Calculations on SmRhSe3 (space group Pnma) with DFT-r2SCAN yield a formation energy of -1.34 eV/atom.
With r2SCAN+U, we obtain for RuFeCs4O6 (space group P-1, no. 2) a D_calc of 5.15 g/cm³ and an energy above the lowest-energy combination of other phases of 29 meV atom⁻¹.
Calculations on Cu3TiO4 (space group C2/m) with r2SCAN+U with the gap of HSE06, with independent particles yield an optical constant k of the film at 193 nm of 1.32 and a 193 nm refractive index (RI) of the film of 2.04.
Calculations on rhombohedral silver bismuth selenide (space group R-3m, no. 166) with AMSET without the carriers' screening of phonons (r2SCAN's bands fitted to HSE06's, with spin-orbit coupling) yield a thermoelectric power from AMSET for 10¹⁹ holes/cm³ at 300 K of 334 μV/K and an inverse hole lifetime due to polar phonons in the impurity-free crystal at 300 K of 57.4 per ps.